Calculated properties

| Crystal | Case | Theory | Remark | Migration barrier over 10 Å from the lowest-energy site [eV] |
|---|---|---|---|---|
| an extra Ni atom in amorphous Hf2Si2O5N2 | charge 0, mean over cells | PBEsol on r²SCAN geometries | not checked against measurements; a learned potential made the glass | 2.07 |